| Formula | Symmetry | Case | Functional | Remark | Result |
|---|---|---|---|---|---|
| hexagonal intermetallic TbPt₂In | P6₃/mmc | (112̄0) surface | r2SCAN | on (11−20), O next to In and Tb, H to Pt and Tb | final-state energy for H₂O dissociation onto adjacent sites (r2SCAN) -2.05 eV |
| orthorhombic Lu₇Pd₂Te₂ (lutetium palladium telluride) | Imm2 | - | r2SCAN | - | mean surface energy of the equilibrium morphology 0.96 J/m2; percentage of total facet area from the dominant form in the equilibrium morphology 39 %; flatness of the Wulff polyhedron 1.05; elongation of the equilibrium crystal shape 1.31; sphericity (Wulff construction) 0.93; ΔEf (5 nm particle) -0.684 eV atom⁻¹ |
| KSrBiWO6 | P42/nnm | (210) surface | r2SCAN | - | surface energy 0.6 J/m2 |
| rhombohedral intermetallic RbNa₂Au₃Bi₂ | R3̄m | (0001) surface | r2SCAN+rVV10 | - | ionization energy 2.4 eV |
| hexagonal CaP (calcium phosphide) | P6̄2m | - | HSE06+D3 | - | mean atomic volume 23 Å³/atom |
| CsSbSe2 | P21/c | - | the study of doping limits (r2SCAN, against HSE06's band edges) | - | n-type Fermi-level pinning position below the conduction band edge 0.31 eV |
| beta-In₂S₃ | - | - | derived from HSE06, and from the study of doping limits (r2SCAN, against HSE06's band edges) | - | separation of the n-type and p-type Fermi-level pinning energies 1.36 eV |
| BeCdGe2As4 | I-4 | - | DD-RSH-CAM with spin-orbit coupling | - | theoretical Eg^dir − Eg (DD-RSH-CAM) 0.12 eV |
| orthorhombic SrSiN₂ | Cmce | - | r2SCAN | - | heat of formation -1.4 eV atom⁻¹ |
| tetragonal Zr₂NbGe₂ (zirconium niobium germanide) | P4/mbm | (111) surface | r2SCAN | - | work function Φ 4.1 eV |
| Fe3Al2B2 | Cmmm | (111) surface, no spin | r2SCAN | - | surface energy 2.0 J/m2 |
| L12 ScIr3 | Pm-3m | - | r2SCAN | - | calculated density 17.17 g/cm^3; decomposition energy ΔEd (compound minus competing phases) 6 meV per atom; cohesive energy (E_coh) 6.99 eV atom⁻¹; total DOS at the Fermi energy 1.05 per eV per atom |
| tetragonal intermetallic LaCu₄Zn₂ | I4/mmm | - | r2SCAN+rVV10 | - | elongation of the equilibrium crystal shape 1; flatness of the Wulff polyhedron 1.025; percentage of total facet area from the dominant form in the equilibrium morphology 26 %; mean surface energy of the equilibrium morphology 1.51 J/m2; ΔEf (5 nm particle) -0.024 eV atom⁻¹; sphericity (Wulff construction) 0.98 |
| trigonal ErNiGeH | P3̄m1 | - | r2SCAN | 4f moments left out | magnetization M 0.0 μ_B/atom |
| orthorhombic BaErCuS₃ (barium erbium copper sulfide) | Cmcm | - | HSE06 | - | formation energy of the most stable exchange antisite pair 2.89 eV |
| monoclinic Bi₃TeS₆ | P2₁/m | - | LDA | - | heat of formation -0.2 eV atom⁻¹ |